At the DFT-r2SCAN level, a (10-10)-oriented surface of TlNO2 (No. 152) (15.9 Å slab) shows a surface formation energy of 0.1 J/m^2.